Calculated properties

Task: estimate the PBEsol+U+V (U and V by linear response) result for CuCa2O2Cl2 (space group I4/mmm) (element: Cu).
Answer: highest PBEsol+U+V on-site magnetic moment 0.64 Bohr magnetons

Task: estimate the DFT-r2SCAN result for ZrHfSi2Se2 (space group P4/nmm).
Answer: bulk modulus 65 GPa

Q: What does DFT-r2SCAN give for the gadolinium niobium molybdenum hydride GdNb3Mo2H4 (space group P4/mmm)?
A: The bulk modulus is 171 GPa.

Task: estimate the r²SCAN0 result for elpasolite ScNaRb2F6.
Answer: theoretical direct gap Eg^dir 10.76 eV, density 3.77 g/cm³ and formation energy with respect to competing phases -43 meV/atom